{"formula": "In0.6875Ga0.3125As/In0.375Al0.625As0.875Sb0.125 on In0.5Al0.5As(001)", "xc": "HSE06+SOC", "Ec(second layer) - Ec(first layer) [eV]": 0.766, "Ev(first layer) - Ev(second layer) [eV]": 0.157, "computed band gap of the first layer [eV]": 0.479, "computed band gap of the second layer [eV]": 1.40}
{"formula": "orthorhombic Ba2ZnAs2(010) on top of tetragonal SnO2(100), lattice match 2", "xc": "r²SCAN+rVV10", "interface separation energy [J/m^2]": 1.03, "shortest interfacial contact distance [Å]": 2.55, "dipole potential step across the interface [eV]": -3.05}
{"formula": "face-centered cubic Pt(111) on top of trigonal TiTe2(0001)", "xc": "r²SCAN+rVV10", "interface separation energy [J/m^2]": 1.48, "shortest interfacial contact distance [Å]": 2.56, "contact potential difference Φ(film) − Φ(substrate) [eV]": 0.842}
{"formula": "tetragonal Sn(101) on top of NaCl-type GdSb(100)", "xc": "r²SCAN+rVV10", "interface separation energy [J/m^2]": 0.876, "shortest interfacial contact distance [Å]": 2.90, "contact potential difference Φ(film) − Φ(substrate) [eV]": 0.323}
{"formula": "film of cubic SiC2N4(110) on cubic perovskite KTaO3(110)", "xc": "r²SCAN+rVV10 with HSE06 band edges", "Ev(film) - Ev(substrate) [eV]": 0.164, "Ec(film) - Ec(substrate) [eV]": 2.30}
{"formula": "Ni4Ga3Ge", "sg": "R3, no. 146", "xc": "r²SCAN", "volume per atom [Å^3/atom]": 12.3}
{"formula": "P-3m1 Co2AlSi2(01-11) on P4/mmm MnPt(001), fit 2", "xc": "r²SCAN+rVV10", "interface separation energy [J/m^2]": 3.67, "shortest interfacial contact distance [Å]": 2.44, "contact potential difference Φ(film) − Φ(substrate) [eV]": -0.546}
{"formula": "ZnBe3Te4", "sg": "P-43m, no. 215", "xc": "r²SCAN", "E_f [eV/atom]": -0.47}
{"formula": "AlSb(001) with a Ni2Si overlayer", "xc": "r²SCAN with HSE06 band edges", "remark": "this method failed a lab check: a barrier's change between two contacts on one III–V crystal; this method failed a lab check: a barrier's change between two nitrides or other such compounds on Si or Ge", "Schottky barrier to the conduction band [eV]": 0.921, "Schottky barrier to the valence band [eV]": 0.650}
{"formula": "cubic TiC(100) on top of orthorhombic Rh2S3(100)", "xc": "r²SCAN+rVV10", "remark": "this method failed a lab check: work of separation", "interface separation energy [J/m^2]": 1.37}
{"formula": "stack with Pb oxide between amorphous SiO2 and amorphous HfO2", "xc": "r²SCAN", "remark": "a learned potential made the glass", "threshold voltage shift [V]": -0.876, "thickness gain [Å]": 3.10, "energy per cation relative to the crystalline oxide [eV]": -0.447}
{"formula": "tetragonal MoSi2(101) on top of tetragonal PbTiO3(100)", "xc": "r²SCAN+rVV10", "remark": "this method failed a lab check: work of separation", "interface separation energy [J/m^2]": 1.76}